First-principles data

When tetragonal BeGa₂Te₄ (space group I4̄) is calculated with PBEsol, the mean atomic volume is 28 Å^3/atom.
When rhombohedral Ti₂Pd₃Pt₃ (space group R3̄m) (1 + 1 superlattice) is calculated with EAM (force field), the mean atomic volume is 15 Å^3/atom.